First-principles data

Within transition-state theory with Eckart tunneling on ωB97M-V//ωB97X-D3(BJ), the gas-phase protolysis WO2Cl2 + (CH3)2NNH2 → WO2(CH3N(CH3)NH)Cl + HCl (remark: this method missed its lab check on rates) is found to have a log₁₀ of the rate coefficient in cm³ molecule⁻¹ s⁻¹ at 100 °C in the high-pressure limit of -17.1, a log₁₀ of the rate coefficient in cm³ molecule⁻¹ s⁻¹ at 200 °C in the high-pressure limit of -16.8, a log₁₀ of the rate coefficient in cm³ molecule⁻¹ s⁻¹ at 300 °C in the high-pressure limit of -16.5 and a log₁₀ of the rate coefficient in cm³ molecule⁻¹ s⁻¹ at 400 °C in the high-pressure limit of -16.3.
Within transition-state theory with Eckart tunneling on r2SCAN-D4//ωB97X-D3(BJ), the insertion reaction TiI4 + GeH2 → Ti(GeH2I)I3 in the gas phase (remark: the same calculation in ωB97M-V missed its lab check on rates; in ωB97M-V at 300 °C it's limited by collisions, so only an upper bound; overstated, as the saddle lies below the reactants; may be far slower at low pressure) is found to have a log₁₀ of the rate coefficient in cm³ molecule⁻¹ s⁻¹ at 100 °C in the high-pressure limit of -9.6, a log₁₀ of the rate coefficient in cm³ molecule⁻¹ s⁻¹ at 200 °C in the high-pressure limit of -9.5, a log₁₀ of the rate coefficient in cm³ molecule⁻¹ s⁻¹ at 300 °C in the high-pressure limit of -9.5 and a log₁₀ of the rate coefficient in cm³ molecule⁻¹ s⁻¹ at 400 °C in the high-pressure limit of -9.4.